Calculated properties

According to DFT (PBEsol), the (11-20) VNdGe<sub>3</sub> surface in P6<sub>3</sub>/mmc has an E<sub>surf</sub> of 1.23 J m⁻².